When Cu2MgO8P2 (space group P1) is calculated with r2SCAN shifted to the HSE06 gap, the principal index of refraction at λ = 589 nm with vibration direction 35° from c is 1.72, the principal refractive index at 589 nm (19° from b) is 1.75 and the refractive index at 589 nm in a direction 46° from the a axis is 1.86.